Relaxed structures from a DFT study of Zn on Hf's site near the interface of amorphous HfO2 on amorphous In3GaZn2O8

They can include metastable forms and reference structures, such as a clean host or a free molecule. Learned potentials proposed many of the starting structures, and made any amorphous part.

A periodic cell (Ga10Hf39In30O160Zn21, charge +2), relaxed in r2SCAN:
260
Lattice="11 0 0 0 11 0 0 0 26.6804" pbc="T T T"
O 7.925 0.948 0.003
O 5.255 3.343 0.019
O 4.346 5.824 0.349
In 1.682 9.282 0.292
O 5.071 10.999 0.525
Ga 0.785 4.135 0.694
O 3.438 8.299 0.719
In 9.636 1.864 0.944
O 10.407 5.457 0.897
Zn 4.921 1.812 1.108
O 0.259 7.834 1.161
O 7.054 5.466 1.349
Zn 6.929 7.528 1.542
O 7.42 9.649 1.466
In 9.647 9.388 1.806
O 0.541 2.679 1.915
Zn 5.724 4.17 1.898
O 1.885 5.111 1.932
O 0.692 10.25 1.923
In 1.816 1 2.031
In 4.768 9.531 1.979
Zn 7.17 0.488 2.063
In 3.601 6.564 2.116
O 8.73 7.458 2.272
O 9.176 0.408 2.442
O 6.391 2.3 2.434
In 8.826 5.234 2.4
Ga 0.66 6.473 2.412
O 3.504 2.171 2.456
O 9.086 3.183 2.811
O 5.329 7.664 2.793
O 3.093 10.447 2.987
Zn 3.022 3.862 3.267
O 4.635 5.01 3.308
O 2.041 7.381 3.28
O 5.785 10.762 3.466
O 10.506 5.813 3.687
Zn 4.232 0.887 3.846
In 1.494 9.286 3.75
Zn 7.575 2.447 3.939
In 10.975 3.471 3.984
O 10.283 9.183 3.951
O 0.661 1.326 4.246
O 7.847 5.591 4.307
In 9.89 0.212 4.49
In 9.133 7.441 4.53
In 5.74 6.501 4.62
O 1.867 3.982 4.776
O 7.94 0.717 4.945
O 7.17 8.048 5.005
In 6.593 9.949 5.272
O 3.48 1.387 5.496
O 3.812 6.904 5.646
O 7.053 3.088 5.735
O 9.805 3.648 5.691
O 1.836 9.335 5.798
Ga 8.124 4.625 5.875
In 1.512 1.157 6.21
In 2.606 5.27 6.218
O 4.704 9.745 6.292
O 6.22 5.436 6.391
O 10.617 0.069 6.505
O 9.867 7.881 6.469
Ga 3.345 8.469 6.509
Ga 4.236 0.436 6.894
Zn 5.503 3.587 6.872
Zn 0.23 9.171 6.913
In 7.637 1.401 6.984
O 7.392 10.349 7.191
O 5.547 1.609 7.416
O 3.83 4.214 7.504
O 8.761 5.287 7.496
O 1.038 5.51 7.516
In 10.574 3.97 7.698
O 2.72 0.325 7.907
O 0.851 2.256 7.924
Ga 9.131 7.048 7.889
O 9.078 2.314 8.115
Zn 6.37 6.056 8.183
O 2.863 8.07 8.257
In 10.34 0.579 8.569
O 7.532 7.548 8.738
O 6.316 4.072 8.815
O 0.483 9.739 8.819
Zn 1.463 6.734 8.989
In 7.014 9.658 9.084
Zn 2.145 1.912 9.333
O 10.395 7.016 9.251
Zn 5.41 1.301 9.43
In 2.63 9.778 9.487
In 4.313 4.455 9.581
O 4.963 10.372 9.59
O 7.276 1.192 9.69
O 9.045 10.033 9.72
In 8.007 3.367 9.756
O 10.051 4.236 9.806
O 5.281 6.418 9.836
O 3.98 2.433 9.887
O 2.643 5.641 10.24
Ga 10.498 8.797 10.226
O 10.449 1.181 10.543
O 2.304 0.433 10.716
O 1.313 7.997 10.673
Ga 9.808 5.908 10.771
In 7.017 7.06 11.011
In 3.775 7.178 11.122
In 8.519 0.553 11.243
O 1.654 2.932 11.203
O 8.016 5.255 11.178
O 6.648 9.096 11.169
O 9.177 7.665 11.318
In 10.599 3.034 11.591
O 3.526 9.142 11.583
Ga 5.138 10.115 11.567
O 8.489 2.681 11.76
Zn 0.794 0.396 11.873
In 3.57 1.917 11.93
O 4.065 4.07 12.087
In 2.032 4.771 12.118
O 10.842 9.688 12.07
O 5.433 0.882 12.225
O 10.874 5.231 12.174
O 5.41 6.755 12.549
In 1.351 8.32 12.772
Zn 8.046 4.197 12.909
In 9.155 8.783 13.101
O 8.117 10.706 13.065
O 10.79 1.492 13.159
O 2.603 6.581 13.167
Ga 4.993 5.094 13.272
O 2.564 0.946 13.518
O 5.211 9.85 13.667
O 6.399 4.08 13.816
O 10.715 7.479 13.866
O 1.211 3.888 13.959
Zn 5.882 8.043 13.991
O 7.736 7.693 14.065
Hf 6.353 0.424 14.233
Zn 3.38 10.342 14.328
O 9.212 4.541 14.415
Hf 10.973 5.564 14.384
Zn 9.741 0.67 14.635
Hf 1.191 1.981 14.698
O 2.236 8.758 14.66
O 4.316 5.292 15.005
O 5.188 1.922 15.101
Hf 3.139 6.992 15.349
O 8.063 0.427 15.418
O 0.469 10.946 15.38
O 10.387 2.389 15.632
Zn 8.29 6.719 15.573
O 4.903 7.972 15.671
Hf 5.802 3.896 15.792
O 1.483 5.912 15.819
O 2.453 2.349 16.217
O 5.846 10.755 16.179
O 9.983 5.934 16.267
O 3.107 10.714 16.269
O 7.464 2.799 16.401
O 6.974 5.433 16.392
Hf 9.236 3.848 16.45
Hf 1.362 9.727 16.684
Hf 4.342 1.178 16.866
O 7.65 7.934 17.058
Hf 5.82 8.932 17.202
Hf 7.797 0.915 17.34
O 2.501 7.832 17.27
O 4.614 3.404 17.355
O 10.804 8.288 17.373
O 0.166 4.093 17.557
Hf 0.664 6.42 17.656
O 9.488 10.692 17.677
Hf 2.07 3.317 17.904
O 9.278 2.11 18.194
O 8.647 4.663 18.247
O 5.958 1.272 18.335
Hf 7.08 6.058 18.352
O 5.323 7.383 18.434
Hf 9.054 8.807 18.354
O 4.501 9.902 18.512
O 7.233 10.02 18.521
O 1.308 10.665 18.472
O 3.375 1.852 18.68
O 2.201 5.19 18.699
O 0.925 2.143 19.11
Hf 10.516 0.563 19.23
O 6.004 4.798 19.313
Hf 10.123 3.676 19.436
Hf 3.608 8.155 19.382
Hf 5.241 2.982 19.467
O 10.708 5.859 19.496
O 8.374 7.18 19.505
O 1.507 7.721 19.736
O 10.03 9.486 20.002
Hf 5.91 10.685 20.041
Hf 2.515 0.685 20.125
O 6.854 2.5 20.525
Hf 1.559 5.77 20.635
O 3.641 6.57 20.643
O 4.552 1.051 20.738
O 9.851 1.947 20.662
O 8.749 4.483 20.727
O 2.737 9.713 20.738
O 5.096 9.03 20.908
O 0.646 0.18 21.01
O 0.518 3.982 21.033
O 4.27 3.691 21.135
Hf 9.33 6.326 21.175
Hf 0.72 9.074 21.201
O 7.354 10.67 21.378
O 2.306 1.914 21.752
O 0.139 6.968 21.874
Hf 0.297 2.135 22.129
Hf 7.572 3.492 22.059
O 8.08 7.62 22.095
Hf 4.416 5.491 22.215
O 6.424 5.206 22.36
O 2.291 5.601 22.529
Hf 3.923 9.133 22.603
Hf 4.163 2.162 22.674
Hf 8.227 9.539 22.663
O 1.987 8.55 22.82
O 10.244 9.398 22.804
O 4.197 0.043 23.123
O 8.827 5.309 23.099
O 8.924 2.405 23.177
O 6.217 2.371 23.271
O 4.807 7.354 23.258
O 0.657 0.633 23.746
O 4.098 4.058 23.653
O 0.527 3.211 23.811
Hf 7.269 6.587 23.756
Hf 1.389 6.833 23.806
O 7.2 8.678 24.216
O 8.629 10.849 24.314
Zn 9.845 4.137 24.516
Hf 7.602 1.712 24.645
O 3.284 1.868 24.613
Hf 10.55 10.239 24.702
O 10.935 5.929 24.832
O 3.786 9.19 24.841
O 6.149 0.227 24.945
O 5.778 5.802 25.001
O 2.847 6.282 25.056
O 0.623 8.491 25.248
Hf 4.135 0.113 25.263
Hf 1.19 1.924 25.271
O 8.06 3.525 25.389
O 8.331 6.5 25.537
Hf 3.878 4.361 25.628
Hf 4.521 7.394 25.593
Hf 7.314 9.866 26.012
O 10.849 0.569 26.211
O 10.617 3.132 26.196
Zn 7.088 4.923 26.192
Hf 10.11 7.061 26.221
O 2.183 3.547 26.296
O 9.301 9.108 26.26
O 2.406 0.307 26.531
O 6.07 8.297 26.599

A periodic cell (Ga10Hf39In30O160Zn21, charge +3, net moment 1 μB), relaxed in r2SCAN:
260
Lattice="11 0 0 0 11 0 0 0 26.6804" pbc="T T T"
O 7.88 0.966 0.046
In 1.683 9.242 0.262
O 4.348 5.693 0.37
O 5.091 0.002 0.528
Ga 0.842 4.083 0.719
O 3.437 8.24 0.726
O 10.489 5.415 0.911
In 9.685 1.82 0.952
Zn 5.055 1.897 1.02
O 0.304 7.828 1.132
O 7.051 5.291 1.346
Zn 6.896 7.372 1.424
O 7.423 9.612 1.495
O 8.8 7.348 1.664
In 9.669 9.364 1.775
O 0.715 10.236 1.927
In 1.915 0.959 1.953
O 0.617 2.62 1.953
O 1.909 5.074 1.974
In 4.808 9.494 1.951
Zn 7.18 0.464 2.088
In 3.621 6.499 2.122
Zn 5.897 4.142 2.321
O 9.174 0.369 2.445
O 3.6 2.171 2.377
In 8.886 5.228 2.361
Ga 0.687 6.469 2.389
O 6.416 2.288 2.485
O 5.377 7.603 2.742
O 9.141 3.169 2.792
O 3.142 10.426 2.956
Zn 3.022 3.799 3.249
O 2.072 7.362 3.274
O 4.619 5.005 3.44
O 5.828 10.734 3.448
O 10.475 5.932 3.67
In 1.53 9.275 3.721
Zn 4.277 0.884 3.803
O 10.247 9.098 3.891
Zn 7.704 2.4 3.956
In 0.024 3.345 3.978
O 0.675 1.242 4.274
O 7.853 5.592 4.262
In 9.917 0.121 4.51
In 5.757 6.55 4.637
In 9.219 7.389 4.656
O 1.879 3.958 4.762
O 7.249 8.059 4.927
O 7.988 0.701 4.962
In 6.634 9.947 5.267
O 3.504 1.365 5.455
O 9.841 3.641 5.648
O 3.84 6.93 5.643
O 7.082 3.091 5.722
Ga 8.179 4.605 5.831
O 1.851 9.343 5.773
In 1.543 1.087 6.222
In 2.631 5.278 6.165
O 4.738 9.741 6.263
O 6.239 5.445 6.391
O 10.628 0.018 6.524
O 9.922 7.902 6.541
Ga 3.364 8.49 6.512
Ga 4.272 0.439 6.862
Zn 5.552 3.603 6.857
In 7.653 1.395 7.006
Zn 0.31 9.16 6.981
O 7.396 10.341 7.189
O 5.561 1.637 7.392
O 8.809 5.302 7.433
O 3.893 4.262 7.473
O 1.089 5.471 7.499
In 10.604 3.949 7.686
O 2.768 0.297 7.887
O 0.874 2.226 7.912
Ga 9.166 7.036 7.935
O 9.103 2.329 8.092
Zn 6.39 6.052 8.2
O 2.864 8.086 8.248
In 10.344 0.57 8.567
O 7.553 7.531 8.741
O 6.345 4.081 8.804
O 0.525 9.749 8.864
Zn 1.499 6.715 8.979
In 7.038 9.636 9.085
Zn 2.147 1.927 9.347
O 10.441 6.996 9.271
Zn 5.423 1.296 9.418
In 2.673 9.794 9.508
In 4.344 4.461 9.6
O 5.004 10.368 9.582
O 7.298 1.199 9.66
O 9.065 10.012 9.709
In 8.028 3.353 9.761
O 10.059 4.235 9.797
O 5.289 6.427 9.837
O 3.998 2.442 9.866
O 2.663 5.627 10.245
Ga 10.53 8.779 10.242
O 10.433 1.18 10.528
O 2.33 0.449 10.735
O 1.351 7.987 10.716
Ga 9.819 5.89 10.79
In 7.017 7.047 11.035
In 3.752 7.196 11.104
In 8.512 0.535 11.229
O 1.67 2.945 11.201
O 8.022 5.24 11.195
O 6.697 9.1 11.185
O 9.185 7.644 11.31
In 10.616 3.017 11.583
O 3.57 9.16 11.574
Ga 5.178 10.119 11.564
Zn 0.761 0.355 11.813
O 8.5 2.662 11.766
In 3.585 1.913 11.914
O 4.077 4.07 12.098
In 2.038 4.771 12.132
O 10.813 9.669 12.085
O 5.469 0.895 12.213
O 10.867 5.201 12.204
O 5.381 6.772 12.539
In 1.307 8.291 12.799
Zn 8.073 4.166 12.924
In 9.126 8.761 13.084
O 8.159 10.726 13.089
O 10.838 1.505 13.157
O 2.579 6.576 13.22
Ga 4.995 5.113 13.271
O 2.666 0.985 13.579
O 5.232 9.865 13.661
O 6.423 4.131 13.823
O 10.677 7.435 13.887
O 1.236 3.883 13.984
O 7.706 7.663 14.035
Zn 5.856 8.047 13.988
Hf 6.348 0.459 14.229
Zn 3.41 10.311 14.342
Hf 10.968 5.519 14.425
Zn 9.697 0.671 14.533
O 9.255 4.403 14.471
Hf 1.25 1.948 14.653
O 2.185 8.785 14.679
O 4.337 5.33 15.019
O 5.186 1.972 15.09
O 0.424 0.062 15.428
O 8.049 0.502 15.422
Hf 3.104 6.994 15.353
O 10.313 2.511 15.601
Zn 8.298 6.804 15.59
O 4.853 8.009 15.657
Hf 5.803 3.917 15.781
O 1.463 5.898 15.87
O 5.803 10.787 16.156
O 2.399 2.399 16.251
O 9.945 5.965 16.286
O 3.071 10.753 16.27
O 7.089 5.391 16.415
O 7.419 2.816 16.468
Hf 9.119 3.961 16.6
Hf 1.33 9.769 16.679
Hf 4.305 1.237 16.843
O 7.599 7.979 17.037
Hf 5.768 8.976 17.187
Hf 7.768 0.948 17.349
O 4.623 3.436 17.342
O 2.46 7.864 17.278
O 10.767 8.329 17.358
O 0.071 4.116 17.634
Hf 0.636 6.472 17.686
O 9.463 10.728 17.697
Hf 1.97 3.347 17.933
O 9.263 2.139 18.23
O 5.896 1.281 18.307
Hf 9.013 8.849 18.336
O 8.568 4.683 18.414
Hf 7.007 6.086 18.371
O 5.272 7.404 18.402
O 4.45 9.92 18.517
O 7.194 10.051 18.501
O 1.27 10.691 18.475
O 3.331 1.913 18.679
O 2.159 5.218 18.715
O 0.862 2.147 19.15
Hf 10.47 0.589 19.262
Hf 5.211 3.016 19.417
O 5.926 4.855 19.355
Hf 3.571 8.164 19.367
Hf 10.053 3.714 19.529
O 10.657 5.909 19.527
O 8.294 7.238 19.485
O 1.468 7.74 19.72
O 10.002 9.474 20.005
Hf 5.881 10.703 20.032
Hf 2.502 0.667 20.079
O 6.862 2.471 20.415
O 4.524 1.051 20.72
Hf 1.525 5.808 20.655
O 3.612 6.597 20.661
O 2.716 9.707 20.736
O 9.8 1.983 20.771
O 5.088 9.044 20.904
O 0.633 0.193 21.008
O 0.545 4.002 21.023
O 8.79 4.57 20.983
Hf 9.296 6.474 21.133
O 4.319 3.679 21.152
Hf 0.705 9.093 21.212
O 7.348 10.732 21.348
O 2.318 1.918 21.698
O 0.108 7.019 21.886
Hf 7.412 3.426 21.98
Hf 0.371 2.159 22.112
O 7.984 7.694 22.08
Hf 4.391 5.476 22.205
O 6.439 5.191 22.399
O 2.272 5.646 22.542
Hf 3.913 9.107 22.594
Hf 4.134 2.129 22.662
Hf 8.184 9.606 22.655
O 1.968 8.549 22.826
O 10.192 9.432 22.795
O 4.17 0.007 23.114
O 6.158 2.315 23.236
O 8.902 5.524 23.162
O 8.803 2.567 23.292
O 4.874 7.342 23.258
O 4.033 4.046 23.622
O 0.63 0.639 23.737
O 0.55 3.204 23.805
Hf 7.137 6.686 23.763
Hf 1.327 6.849 23.841
O 7.169 8.742 24.222
O 8.585 10.951 24.298
Zn 9.937 4.149 24.541
O 3.251 1.828 24.584
Hf 7.461 1.718 24.726
Hf 10.503 10.251 24.695
O 3.758 9.155 24.85
O 6.105 0.187 24.935
O 10.855 5.944 24.867
O 5.707 5.776 25.01
O 2.795 6.288 25.069
O 0.571 8.499 25.237
Hf 4.109 0.084 25.259
Hf 1.184 1.909 25.268
O 8.136 3.546 25.326
O 8.236 6.489 25.491
Hf 3.937 4.265 25.602
Hf 4.442 7.349 25.63
Hf 7.267 9.868 26.024
O 10.854 0.54 26.221
O 10.665 3.096 26.235
Zn 6.955 4.802 26.163
O 9.262 9.151 26.218
O 5.455 3.104 26.26
O 2.247 3.476 26.333
Hf 9.99 7.072 26.301
O 2.407 0.267 26.53
O 6.032 8.299 26.588

A periodic cell (Ga10Hf39In30O160Zn21), relaxed in r2SCAN:
260
Lattice="11 0 0 0 11 0 0 0 26.6804" pbc="T T T"
O 8.754 3.543 0.241
In 1.722 9.189 0.258
O 4.214 5.723 0.371
O 5.025 10.937 0.497
Ga 1.021 4.136 0.781
O 3.462 8.218 0.755
In 9.52 1.718 0.913
O 10.648 5.354 0.908
O 0.597 2.35 0.974
Zn 5.084 1.74 1.095
O 0.374 7.769 1.116
O 6.96 5.38 1.45
Zn 6.932 7.421 1.454
O 7.424 9.589 1.479
O 8.891 7.258 1.631
In 9.617 9.321 1.78
O 0.67 10.202 1.867
In 1.8 0.952 2.043
In 4.838 9.445 1.953
Zn 5.765 4.032 2.053
In 3.664 6.437 2.191
Zn 7.207 0.342 2.331
O 1.863 4.82 2.272
In 8.855 5.154 2.271
O 3.523 2.113 2.42
Ga 0.687 6.409 2.363
O 9.214 0.352 2.453
O 6.473 2.227 2.496
O 5.367 7.574 2.79
O 9.34 3.183 2.888
O 3.093 10.366 2.92
O 2.077 7.264 3.256
O 4.647 4.915 3.418
Zn 3.138 3.666 3.54
O 5.771 10.639 3.539
O 10.52 5.87 3.683
In 1.518 9.182 3.675
Zn 4.238 0.778 3.799
O 10.276 9.102 3.888
O 0.701 1.503 4.034
Zn 7.745 2.476 3.951
In 0.009 3.7 4.142
O 7.942 5.601 4.255
In 10.009 0.224 4.436
In 5.826 6.495 4.625
In 9.239 7.376 4.66
O 8.039 0.687 4.916
O 7.282 8.074 4.867
O 1.919 3.807 5.047
In 6.665 9.927 5.333
O 3.537 1.4 5.426
O 7.092 3.101 5.692
O 3.876 6.894 5.651
O 1.864 9.193 5.709
O 9.814 3.727 5.78
Ga 8.091 4.674 5.909
In 1.578 1.5 6.13
In 2.667 5.314 6.346
O 4.74 9.746 6.303
O 10.811 0.196 6.397
O 6.308 5.493 6.385
O 9.901 8.002 6.536
Ga 3.389 8.463 6.498
Ga 4.239 0.446 6.869
In 7.659 1.431 6.941
Zn 5.526 3.586 6.916
Zn 0.343 9.261 6.904
O 7.493 10.362 7.202
O 5.581 1.569 7.398
O 8.788 5.393 7.501
O 1.019 5.618 7.501
O 3.844 4.21 7.576
O 2.707 0.401 7.844
In 10.576 4.074 7.757
O 0.873 2.369 7.932
Ga 9.146 7.144 7.942
O 9.086 2.327 8.106
Zn 6.419 6.069 8.198
O 2.89 8.125 8.25
In 10.401 0.645 8.523
O 6.357 4.083 8.825
O 7.531 7.616 8.753
O 0.507 9.803 8.796
Zn 1.48 6.801 9.004
In 7.039 9.733 9.112
Zn 2.172 1.979 9.338
O 10.404 7.061 9.295
Zn 5.421 1.322 9.41
In 2.662 9.853 9.465
In 4.348 4.483 9.626
O 4.951 10.397 9.588
O 7.284 1.168 9.723
O 9.086 10.053 9.721
In 8.023 3.344 9.778
O 10.042 4.269 9.831
O 5.302 6.442 9.838
O 4.014 2.46 9.907
O 2.665 5.693 10.249
Ga 10.523 8.84 10.241
O 10.465 1.235 10.502
O 2.321 0.482 10.711
O 1.335 8.079 10.678
Ga 9.796 5.943 10.8
In 7.027 7.101 11.02
In 3.791 7.234 11.106
O 1.673 2.994 11.195
O 8.006 5.281 11.185
O 6.64 9.13 11.171
In 8.581 0.565 11.253
O 9.163 7.692 11.348
In 10.624 3.053 11.612
O 3.537 9.183 11.609
Ga 5.142 10.157 11.573
Zn 0.79 0.406 11.846
O 8.509 2.698 11.776
In 3.564 1.941 11.943
O 4.076 4.109 12.081
In 2.041 4.822 12.12
O 10.818 9.719 12.076
O 5.428 0.911 12.245
O 10.878 5.267 12.186
O 5.407 6.792 12.552
In 1.362 8.373 12.777
Zn 8.057 4.227 12.912
In 9.152 8.817 13.124
O 8.093 10.719 13.053
O 10.816 1.516 13.15
O 2.591 6.617 13.195
Ga 5 5.129 13.272
O 2.591 0.996 13.559
O 5.21 9.87 13.684
O 6.402 4.104 13.805
O 10.73 7.525 13.88
O 1.224 3.941 13.965
Zn 5.881 8.069 14.004
O 7.734 7.716 14.08
Hf 6.361 0.435 14.232
Zn 3.378 10.379 14.346
O 9.205 4.61 14.419
Hf 10.98 5.61 14.396
Zn 9.767 0.721 14.675
Hf 1.171 2.039 14.699
O 2.241 8.781 14.684
O 4.313 5.308 15.001
O 5.191 1.935 15.098
O 8.074 0.44 15.414
Hf 3.137 7.006 15.358
O 0.472 10.948 15.382
Zn 8.284 6.718 15.578
O 10.418 2.427 15.665
O 4.898 7.985 15.682
Hf 5.812 3.899 15.779
O 1.488 5.929 15.859
O 2.451 2.376 16.232
O 5.848 10.77 16.188
O 9.998 5.964 16.274
O 3.101 10.728 16.297
O 7.477 2.808 16.386
Hf 9.251 3.873 16.444
O 6.946 5.455 16.389
Hf 1.349 9.752 16.681
Hf 4.331 1.207 16.859
O 7.637 7.948 17.056
Hf 5.812 8.943 17.218
Hf 7.786 0.922 17.338
O 4.643 3.41 17.349
O 2.515 7.845 17.305
O 10.8 8.294 17.387
O 0.131 4.106 17.597
Hf 0.64 6.422 17.688
O 9.479 10.69 17.671
Hf 2.01 3.314 17.921
O 8.62 4.642 18.227
O 5.931 1.28 18.324
O 9.23 2.079 18.273
Hf 9.036 8.812 18.343
Hf 7.079 6.019 18.361
O 5.299 7.39 18.438
O 4.489 9.908 18.528
O 7.221 10.035 18.535
O 1.278 10.683 18.487
O 3.349 1.875 18.689
O 2.18 5.169 18.745
O 0.889 2.152 19.15
Hf 10.475 0.565 19.256
Hf 3.576 8.153 19.343
Hf 5.219 3.003 19.448
O 5.974 4.814 19.359
Hf 10.046 3.665 19.465
O 10.672 5.823 19.526
O 8.363 7.178 19.485
O 1.449 7.698 19.716
O 9.991 9.498 20.011
Hf 5.892 10.726 20.047
Hf 2.478 0.689 20.128
O 6.779 2.399 20.529
O 9.836 1.924 20.73
O 8.685 4.477 20.738
Hf 1.497 5.763 20.66
O 3.588 6.613 20.675
O 2.705 9.698 20.71
O 4.485 1.037 20.756
O 5.089 9.061 20.923
O 0.628 0.179 21.038
O 4.249 3.68 21.132
O 0.44 3.976 21.141
Hf 9.268 6.322 21.18
Hf 0.702 9.059 21.178
O 7.324 10.688 21.392
O 2.268 1.939 21.774
O 0.085 6.973 21.876
Hf 7.458 3.465 22.004
O 7.957 7.61 22.039
Hf 0.28 2.126 22.175
Hf 4.361 5.484 22.2
O 6.35 5.178 22.389
O 2.231 5.598 22.543
Hf 3.903 9.094 22.582
Hf 8.205 9.505 22.617
Hf 4.139 2.143 22.665
O 1.965 8.52 22.791
O 10.226 9.383 22.77
O 4.109 0.012 23.119
O 8.765 5.43 23.076
O 8.79 2.506 23.187
O 6.151 2.36 23.332
O 4.85 7.334 23.274
O 4.018 4.039 23.611
O 0.815 0.554 23.77
Hf 7.188 6.597 23.758
Hf 1.328 6.843 23.831
O 0.332 3.059 24.029
Zn 9.855 4.309 24.218
O 7.265 8.65 24.225
O 8.629 10.857 24.197
Hf 7.584 1.593 24.602
Hf 10.56 10.232 24.63
O 3.34 1.868 24.692
O 3.734 9.13 24.843
O 6.129 0.105 24.86
O 10.863 5.946 24.865
O 5.702 5.71 25.039
O 2.807 6.296 25.024
Hf 4.134 0.045 25.238
O 0.6 8.498 25.227
Hf 1.274 1.825 25.361
O 8.35 3.466 25.492
Hf 3.955 4.287 25.584
O 8.245 6.41 25.567
Hf 4.454 7.346 25.628
O 10.609 0.744 25.992
Hf 7.294 9.83 26.042
O 2.102 3.696 26.09
O 9.314 9.132 26.216
Zn 7.013 4.889 26.261
Hf 9.998 7.063 26.303
O 2.323 0.197 26.442
O 7.838 0.867 26.569
O 6.021 8.263 26.563
O 5.339 3.273 26.656
